With r²SCAN, we obtain for CaSc4Se5 (space group C2/m) a CIELAB lightness L* of 57, a CIELAB a* of 26, a b* (CIELAB color) of 36 and a chroma C* of 45.

With r2SCAN+rVV10, we obtain for RbSe₄Tl₂V (space group I-42m, tetragonal) a m_h* (ab plane) of 0.69 m_0 and a hole effective mass along the c axis of 1.1 m_0.

Calculations on V6FeAl (space group Pm-3) with r²SCAN yield a n(V 3d) per atom summed over filled states of 4.0, a vanadium 3d band centre (filled states only, Fermi level at zero) of -1.64 eV, a n(Fe 3d) per atom summed over filled states of 6.8, an iron 3d band centre (filled states only, Fermi level at zero) of -2.40 eV, a n(Al 3p) per atom summed over filled states of 2.6 and an aluminum 3p band centre (filled states only, Fermi level at zero) of -2.90 eV.

With r2SCAN shifted to the HSE06 gap, we obtain for Cr₂MnSSe₃ (space group Cm, monoclinic) a static index of refraction (electronic only) of 3.20, a high-frequency dielectric constant ε_∞ of 10.3, a 589 nm refractive index of 4.26, a long-wavelength birefringence of 0.111, a birefringence (λ = 589 nm) of 0.272 and an E_onset (direct absorption, α = 1/μm) of 1.61 eV.

Calculations on AuIrS₄ (space group P2/m, monoclinic) with HSE06 yield a calculated smallest direct gap of 1.56 eV, a calculated band-gap energy (incl. SOC) of 1.17 eV and a calculated minimum direct band gap with spin-orbit coupling of 1.59 eV.

Calculations on BaSr7Mo8O24 (space group P2) with r2SCAN+U yield a convex hull distance ΔE_hull of 3 meV per atom and a crystallographic density D_x of 6.10 g/cm3.

Calculations on Ba₂PdCmO₆ (space group Fm-3m, cubic) with r²SCAN yield a local magnetic moment on Pd of 0.13 μ_B, a site-projected magnetic moment of curium of 5.57 μ_B and a local magnetic moment on O of -0.05 μ_B.

Calculations on C4H16Cd2O15S (space group C2/c) with r2SCAN+rVV10 yield a mean Cd Bader volume of 14.3 Å³, a mean H Bader volume of 2.9 Å³, a mean C Bader volume of 6.2 Å³, a mean O Bader volume of 16.5 Å³ and a mean S Bader volume of 3.5 Å³.

With r²SCAN, we obtain for Co₃WZr₂ (space group R-3m, rhombohedral) an orbital-resolved DOS at E_F for Zr 4d (eV⁻¹ per Zr atom) of 0.67, an orbital-resolved DOS at E_F for W 5d (eV⁻¹ per W atom) of 0.43 and an orbital-resolved DOS at E_F for Co 3d (eV⁻¹ per Co atom) of 0.69.

Calculations on Sc12Ni6Ag (space group Im-3) with r²SCAN yield a μ_0M_s of 0.11 T and an electron spin polarisation at ε_F of -26 %.

With r2SCAN+rVV10, we obtain for Bi₄SiTe₇ (space group P-3m1, trigonal) an electron band mass of 0.35 m_0.

Calculations on Cs2U2ZrSe6 (space group C2/m) with r2SCAN+rVV10 yield a total DOS at the Fermi energy calculated with SOC of 0.14 per eV per atom.

Calculations on CaO₃ (space group Aea2, orthorhombic) with r2SCAN shifted to the HSE06 gap yield a static index of refraction (electronic only) of 1.71, a high-frequency dielectric constant ε_∞ of 2.92, a 589 nm refractive index of 1.73, a long-wavelength birefringence of 0.066, a birefringence (λ = 589 nm) of 0.070 and a ν_d of 51.

Calculations on MoNbS₄ (space group P-6m2, hexagonal) with r2SCAN+rVV10 yield a single-crystal elastic constant C11 of 210 GPa, a single-crystal elastic constant C12 of 66.6 GPa, a single-crystal elastic constant C13 of 13.6 GPa, a single-crystal elastic constant C33 of 42.5 GPa and a single-crystal elastic constant C44 of 13.2 GPa.

With r²SCAN, we obtain for HfPt9Ga2 (space group P4/mmm) an average interband ε₂ between 800 and 2500 nm of 26.

With r²SCAN, we obtain for Ag₂CaF₈Si (space group P2/m, monoclinic) a mean Ag Bader volume of 20.3 Å³, a mean Ca Bader volume of 12.6 Å³, a mean Si Bader volume of 2.3 Å³ and a mean F Bader volume of 14.0 Å³.

Calculations on Ba₂O₆PdSc (space group Fm-3m, cubic) with r²SCAN yield a ⟨μ_spin(Pd)⟩ including induced moments of 1 μ_B.

With r2SCAN+rVV10, we obtain for C₅H₁₀Br₂O₂ (space group P2₁/c, monoclinic) a bulk elastic modulus of 14 GPa.

With r2SCAN+rVV10 shifted to the HSE06 gap, we obtain for P₂Sr₂Zn (space group Cmc2₁, orthorhombic) a static index of refraction (electronic only) of 2.86, a high-frequency dielectric constant ε_∞ of 8.18, a 589 nm refractive index of 3.33, a long-wavelength birefringence of 0.029, a birefringence (λ = 589 nm) of 0.067 and an E_onset (direct absorption, α = 1/μm) of 1.83 eV.

Calculations on C₉H₁₁Cd₂NO₁₃ (space group P-1, triclinic) with r2SCAN+rVV10 shifted to the HSE06 gap yield an E_onset (direct absorption, α = 1/μm) of 4.48 eV, a calculated blueshift of the absorption onset from the bandgap of 0.14 eV, an E_onset (direct absorption, α = 10/μm) of 4.70 eV, an absorption coefficient at 589 nm from direct transitions of 0.00 per μm and a limiting efficiency of a 0.5-micrometre-thick solar cell based on the direct absorption spectrum of 0.0 %.

Calculations on Np₃PuRb₄Se₈ (space group R-3m, rhombohedral) with r2SCAN+rVV10 yield an effective DOS N_v (T = 300 K) of 3.3e+19 cm⁻³, a separation of the two highest valence bands in the VBM spin channel of 0.12 eV and a ΔE to VB top of opposite spin of 1.78 eV.

Calculations on 3R-AgO₂Rh with r²SCAN yield an atomic volume of 12.8 Å^3/atom.

With r²SCAN, we obtain for Co₃GaZr₂ (space group P6₃/mmc, hexagonal) an intraband plasma frequency of 2.01 eV, a v_F,rms of 2.36 ×10⁵ m/s, a bulk resistivity × electron mean free path of 31.1 ×10⁻¹⁶ Ω m², a lowest Drude plasma frequency of 1.63 eV, a maximum plasma frequency of 2.61 eV and a ρλ product along the best axis of 19.7 ×10⁻¹⁶ Ω m².

Calculations on CoFeGeZn (space group I-4m2, tetragonal) with r²SCAN yield a bulk elastic modulus of 152 GPa.